DFT results

Formula, Symmetry, Method, Remark, HfTaS₂Se₂–HfTaTe₂Se₂ mixing energy (P2/m endmembers as reference) [meV/atom]
TaHfTeSSe₂, C2/m, r²SCAN+rVV10, doubtful: it includes the strain energy of another functional's geometry, 9.494